{"formula": "Ni7Sn", "sg": "P-6m2", "xc": "BLYP", "remark": "doubtful: it includes the strain energy of another functional's geometry", "ΔH_f [eV atom⁻¹]": 0.13}
{"formula": "Ti₄Cu₅Pt", "sg": "P3m1", "xc": "DFT (PBEsol)", "electronic DOS in a window of about ±0.2 eV centered on the Fermi energy [states/eV per atom]": 0.795}
{"formula": "AgNiNb₆", "sg": "Pm3̄", "xc": "SevenNet-l3i5 (machine-learned potential)", "lowest q = 0 optical phonon frequency ν_opt (minus sign if imaginary) [cm^-1]": 88.02}
{"formula": "ZnZr₄Hf", "sg": "P4/mmm", "case": "+1.5% (100) biaxial strain, out-of-plane dimension fixed", "xc": "vdW-DF-cx", "electronic DOS in a window of about ±0.2 eV centered on the Fermi energy [states/eV per atom]": 1.364}
{"formula": "SnZrHfO₆", "sg": "I4mm", "xc": "r2SCAN meta-GGA", "volume [Å³/atom]": 10.9}
{"formula": "PdMn₂Ta₃", "sg": "P4/mmm", "xc": "r2SCAN meta-GGA", "remark": "doubtful: it includes the strain energy of another functional's geometry", "ΔH_f [eV atom⁻¹]": -0.11}
{"formula": "orpiment (As₂S₃)", "sg": "P2₁/c", "case": "+2% (010) biaxial strain, out-of-plane dimension fixed", "xc": "GLLB-SC", "computed VBM–CBM gap [eV]": 3.24, "observed": "unstrained As2S3 (monoclinic, P21/c): band gap = 2.5 eV"}
{"formula": "HgN6", "sg": "P21/c", "case": "-0.75% biaxial strain in the (100) plane", "xc": "rev-vdW-DF2", "hole conductivity effective mass (directional harmonic mean) [m_e]": 2.413, "total energy per atom referenced to zero strain [meV atom⁻¹]": -0.067, "avg. in-plane stress (+ = tension) [GPa]": -0.015}
{"formula": "V₃GeN₂", "sg": "P6₃/mmc", "case": "lattice fixed to that of Ti₃GeN₂", "xc": "DFT (PBEsol)", "electronic DOS in a window of about ±0.4 eV centered on the Fermi energy [states/eV per atom]": 0.918, "spin polarization near E_F [%]": 1.08, "maximum atom-resolved spin moment [μ_B]": 0.267}
{"formula": "Zr4Pt4SnGeSi2", "sg": "Pm", "xc": "HSE06 hybrid DFT", "computed VBM–CBM gap [eV]": 1.53}
{"formula": "Al₄SnRhSc", "sg": "P4/mmm", "case": "+0.5% equibiaxial strain in (100)", "xc": "HISS", "computed VBM–CBM gap [eV]": 0.00}
{"formula": "In5Al3P4Sb4", "sg": "R3m", "case": "+1.6% biaxial strain in the (0001) plane", "xc": "PET-OMat-S+D3(BJ) (machine-learned potential)", "total energy per atom referenced to zero strain [meV atom⁻¹]": 4.567, "avg. in-plane stress (+ = tension) [GPa]": 1.621}